- RbSrBO3 (No. 198): r²SCAN formation energy -2.68 eV/atom
- 2H-TaSe2: r²SCAN+rVV10 net magnetic moment 0.00 μB/atom
- Zr2RhB6(041) surface (No. 55): r²SCAN work function 4.37 eV
- KNaTlGaF6 (No. 131): DD-r²SCANH with spin-orbit coupling calculated band gap 8.20 eV
- Sc6Rh8Pb3 (P4/mmm): r²SCAN density 9.31 g/cm³, energy above competing phases 30 meV/atom, cohesive energy 5.28 eV/atom, states at Fermi level 0.41 per eV per atom
- KSc3O4 (R-3m): r²SCAN density 4.02 g/cm³, energy above competing phases 151 meV/atom, cohesive energy 6.10 eV/atom, states at Fermi level 0.28 per eV per atom
- VMo7PdAu3 (C2/m): r²SCAN density 12.42 g/cm³, energy above competing phases 59 meV/atom, cohesive energy 4.88 eV/atom, states at Fermi level 0.51 per eV per atom
- InSn2Te2I (No. 63): r²SCAN+rVV10 shear modulus 16 GPa, Young's modulus 39 GPa
- NiTc2O8 (No. 165): r²SCAN+U (remark: the magnetic order is undecided) largest atomic moment 1.70 μB, magnetisation 0.13 T, lead of parallel spins over the best other order 0.0 meV per magnetic atom
- Mo3TeS5 (Cmc21), (113) surface: r²SCAN+rVV10 (remark: may be polar) surface energy 1.13 J/m2
- BeGeAs2 (No. 92), interstitial hydrogen (H_i): the study of a defect (r²SCAN, against HSE06's band edges) defect's formation energy in mid-gap, under the growth that favours it 1.73 eV
- RaMgF4 (Cmcm), (010) surface: r²SCAN+rVV10 ionization energy 8.64 eV
- AuInO2 (No. 63): r²SCAN density 9.66 g/cm³, cohesive energy 4.04 eV/atom
- Ba5Sr2O5(O2)2 (No. 2): TASK calculated excess of the least direct gap over the band gap in TASK 0.04 eV
- OsIn2Ga(111) surface (No. 136): r²SCAN+rVV10 (remark: may be polar) surface energy 1.41 J/m2
- Ru2HfGe (Fm-3m): HSE06 calculated least direct gap 0.59 eV, calculated band gap with spin-orbit coupling 0.49 eV, density 12.63 g/cm³, energy above competing phases -159 meV/atom